Calculations on 4H-ZnS (P63mc, No. 186) with DFT (PBEsol) yield a lowest optical phonon frequency at Γ (imaginary shown as negative) of 52.21 1/cm.
With DFT-LDA, we obtain for Sn3SiO8 (Immm, No. 71) (remark: doubtful: it includes the strain energy of another functional's geometry) an enthalpy of formation of -2.24 eV per atom.
Calculations on Sr4As2O (I4/mmm) (+1.5% uniaxial strain along [110]) with PET-OMAD-S (machine-learned potential) yield an average volume per atom of 26.9 Å^3/atom.
Calculations on In3GaTe2Se2 (P3m1) (-4.5% uniaxial strain along [1-100]) with PBE+D3(BJ) (remark: without LO-TO splitting) yield a maximum zone-center phonon frequency (no LO-TO splitting) of 250 1/cm.